cubic Rh (rhodium metal) (space group Fm-3m, #225), free-standing 3.95 nm thick (111) film, conduction along [10-1] at 300 K, 18 atomic planes thick by RPBE on rescaled r2SCAN geometries (remark: not checked against measurements; functionals differ widely on its moments) → Sharvin conductance per unit width 92.5 G₀/nm, area-normalized ballistic conductance 1.79 ×10¹⁵ S/m², per-area ballistic conductance ratio (G/A)/(G/A)_bulk 0.792, relative conductivity σ/σ_bulk (constant-τ approximation, same τ for both) 0.660
ZrSi2 (space group Cmcm), free-standing 4.71 nm thick (010) film, 31 atomic layers, both faces Si-terminated and cut 2.14 Å above the next Zr layer, 300 K, current along [001] by PBEsol on rescaled r2SCAN geometries (remark: not checked against measurements) → Sharvin conductance per unit width with EF shifted by -0.2 eV 22.2 G₀/nm, Sharvin conductance per unit width with EF shifted by -0.1 eV 23.2 G₀/nm, Sharvin conductance per unit width with EF shifted by +0.1 eV 23.1 G₀/nm, Sharvin conductance per unit width with EF shifted by +0.2 eV 24.8 G₀/nm
MoP (space group P-6m2), free-standing 0.65 nm thick (11-20) film, 4 atomic layers, with 5.6 Cl atoms/nm² adsorbed in an ordered layer on the top face, 300 K, current along [1-100] by RPBE on rescaled r2SCAN geometries (remark: not checked against measurements; functionals differ widely on its moments; the adsorbed atoms are so close that they probably repel and overlap) → Sharvin conductance per unit width with EF shifted by -0.2 eV 2.02 G₀/nm, Sharvin conductance per unit width with EF shifted by -0.1 eV 2.71 G₀/nm, Sharvin conductance per unit width with EF shifted by +0.1 eV 2.97 G₀/nm, Sharvin conductance per unit width with EF shifted by +0.2 eV 4.14 G₀/nm
cubic AuAl2 (purple plague) (space group Fm-3m, #225), free-standing 0.21 nm thick (110) film, 1 atom thick, at 300 K, current in the [1-10] direction by RPBE on rescaled r2SCAN geometries (remark: not checked against measurements) → Sharvin conductance per unit width with EF shifted by -0.2 eV 3.64 G₀/nm, Sharvin conductance per unit width with EF shifted by -0.1 eV 4.02 G₀/nm, Sharvin conductance per unit width with EF shifted by +0.1 eV 4.65 G₀/nm, Sharvin conductance per unit width with EF shifted by +0.2 eV 4.48 G₀/nm
cubic Os-Al compound OsAl (space group Pm-3m, #221), free-standing 1.05 nm thick (100) film, 7 atomic layers thick, Al-terminated top and bottom, current in the [011] direction at 300 K by PBEsol + non-self-consistent spin-orbit coupling on rescaled r2SCAN geometries (remark: not checked against measurements) → Sharvin conductance per unit width 11.4 G₀/nm, area-normalized ballistic conductance 0.846 ×10¹⁵ S/m², per-area ballistic conductance ratio (G/A)/(G/A)_bulk 0.677, relative conductivity σ/σ_bulk (constant-τ approximation, same τ for both) 0.578
tetragonal Ru-Al compound Ru2Al3 (space group I4/mmm, #139), free-standing 0.36 nm thick (101) film, 6-layer slab, Al-terminated on both sides, outermost Al–Al interlayer spacing 0.58 Å before relaxation, transport along [1-1-1] at 300 K by RPBE on rescaled r2SCAN geometries (remark: not checked against measurements; partly reconstructed from the ideal cut) → Sharvin conductance per unit width 1.58 G₀/nm, area-normalized ballistic conductance 0.334 ×10¹⁵ S/m², per-area ballistic conductance ratio (G/A)/(G/A)_bulk 1.04, relative conductivity σ/σ_bulk (constant-τ approximation, same τ for both) 0.721
cubic PtAl2 (platinum dialuminide) (space group Fm-3m, #225), free-standing 0.21 nm thick (110) film, 1 atom thick, at 300 K, current in the [001] direction by PBEsol on rescaled r2SCAN geometries (remark: not checked against measurements) → Sharvin conductance per unit width with EF shifted by -0.2 eV 2.07 G₀/nm, Sharvin conductance per unit width with EF shifted by -0.1 eV 2.39 G₀/nm, Sharvin conductance per unit width with EF shifted by +0.1 eV 2.92 G₀/nm, Sharvin conductance per unit width with EF shifted by +0.2 eV 3.08 G₀/nm
orthorhombic PdSi (palladium monosilicide) (space group Pnma, #62), free-standing 0.61 nm thick (001) film, atomic layers: 8, termination: Si on Pd (both faces), unrelaxed first interlayer spacing: 0.73 Å, temperature: 300 K, current direction: [010] by PBEsol + non-self-consistent spin-orbit coupling on rescaled r2SCAN geometries (remark: not checked against measurements) → Sharvin conductance per unit width with EF shifted by -0.2 eV 7.14 G₀/nm, Sharvin conductance per unit width with EF shifted by -0.1 eV 6.75 G₀/nm, Sharvin conductance per unit width with EF shifted by +0.1 eV 5.67 G₀/nm, Sharvin conductance per unit width with EF shifted by +0.2 eV 5.59 G₀/nm
cubic Ni (nickel) (space group Fm-3m, #225), free-standing 0.2 nm thick (111) film, 1 atom thick, at 300 K, current in the [10-1] direction by RPBE on rescaled PBEsol geometries (remark: not checked against measurements) → Sharvin conductance per unit width with EF shifted by -0.2 eV 6.74 G₀/nm, Sharvin conductance per unit width with EF shifted by -0.1 eV 6.93 G₀/nm, Sharvin conductance per unit width with EF shifted by +0.1 eV 6.78 G₀/nm, Sharvin conductance per unit width with EF shifted by +0.2 eV 6.08 G₀/nm
tetragonal TaP (tantalum phosphide) (space group I41md, #109), free-standing 0.57 nm thick (001) film, asymmetric slab of 4 atomic layers, ordered O adlayer (9 atoms/nm²) on the Ta-terminated top surface, 300 K, transport along the lower-conductivity in-plane <100> direction by r2SCAN meta-GGA (remark: not checked against measurements) → Sharvin conductance per unit width with EF shifted by -0.2 eV 2.88 G₀/nm, Sharvin conductance per unit width with EF shifted by -0.1 eV 2.79 G₀/nm, Sharvin conductance per unit width with EF shifted by +0.1 eV 2.95 G₀/nm, Sharvin conductance per unit width with EF shifted by +0.2 eV 3.07 G₀/nm
RuAl (space group Pm-3m), free-standing 4.01 nm thick (110) film, 19 atomic layers, 300 K, current along [1-10] by PBEsol on rescaled r2SCAN geometries (remark: not checked against measurements; a slightly lower magnetic state may exist) → Sharvin conductance per unit width 51.3 G₀/nm, area-normalized ballistic conductance 0.994 ×10¹⁵ S/m², per-area ballistic conductance ratio (G/A)/(G/A)_bulk 0.725, relative conductivity σ/σ_bulk (constant-τ approximation, same τ for both) 0.590
Pt2Si (space group I4/mmm), free-standing 1.65 nm thick (101) film, 15 atomic layers, both faces Pt-terminated and cut 0.82 Å above the next Si layer, 300 K, current along [010] by RPBE on rescaled r2SCAN geometries (remark: not checked against measurements) → Sharvin conductance per unit width 9.83 G₀/nm, area-normalized ballistic conductance 0.457 ×10¹⁵ S/m², per-area ballistic conductance ratio (G/A)/(G/A)_bulk 0.936, relative conductivity σ/σ_bulk (constant-τ approximation, same τ for both) 0.729
HfN (space group Fm-3m), free-standing 0.68 nm thick (100) film, 3 atomic layers, 300 K, current along [011] by PBEsol + non-self-consistent spin-orbit coupling on rescaled r2SCAN geometries (remark: not checked against measurements) → Sharvin conductance per unit width 7.83 G₀/nm, area-normalized ballistic conductance 0.901 ×10¹⁵ S/m², per-area ballistic conductance ratio (G/A)/(G/A)_bulk 0.786, relative conductivity σ/σ_bulk (constant-τ approximation, same τ for both) 0.662
RhSi (space group Pnma), free-standing 0.77 nm thick (010) film, 5 atomic layers, 300 K, current along [001] by RPBE on rescaled r2SCAN geometries (remark: not checked against measurements; functionals differ widely on its moments) → Sharvin conductance per unit width with EF shifted by -0.2 eV 2.15 G₀/nm, Sharvin conductance per unit width with EF shifted by -0.1 eV 2.47 G₀/nm, Sharvin conductance per unit width with EF shifted by +0.1 eV 3.84 G₀/nm, Sharvin conductance per unit width with EF shifted by +0.2 eV 2.92 G₀/nm
hexagonal Os (osmium) (space group P63/mmc, #194), free-standing 0.65 nm thick (0001) film, thickness: 3 atomic layers, top-side adsorbate: ordered F at 7.7 atoms/nm², temperature: 300 K, transport direction: [11-20] by PBEsol + non-self-consistent spin-orbit coupling on rescaled r2SCAN geometries (remark: not checked against measurements) → Sharvin conductance per unit width with EF shifted by -0.2 eV 8.21 G₀/nm, Sharvin conductance per unit width with EF shifted by -0.1 eV 7.82 G₀/nm, Sharvin conductance per unit width with EF shifted by +0.1 eV 8.46 G₀/nm, Sharvin conductance per unit width with EF shifted by +0.2 eV 8.97 G₀/nm
ScAl (space group Pm-3m), free-standing 0.95 nm thick (110) film, 4 atomic layers, 300 K, current along [001] by r2SCAN meta-GGA (remark: not checked against measurements) → Sharvin conductance per unit width with EF shifted by -0.2 eV 3.61 G₀/nm, Sharvin conductance per unit width with EF shifted by -0.1 eV 4.71 G₀/nm, Sharvin conductance per unit width with EF shifted by +0.1 eV 5.62 G₀/nm, Sharvin conductance per unit width with EF shifted by +0.2 eV 5.67 G₀/nm